[GGA-PBEsol] cubic CaRuO3 [Pm-3m]: formation energy = -1.8 eV/atom